Crystal & Symmetry & System & Functional & Density of states within about 0.2 eV of the Fermi energy [states/eV per atom] \\
\hline
(11$\bar{2}$0)-oriented La$_{4}$N$_{2}$O surface & R$\bar{3}$m & 7.2 Å thick & PBEsol & 0.732 \\
Cu8In & I4/mmm & (100) surface, 3.9 Å film & PBEsol & 0.358 \\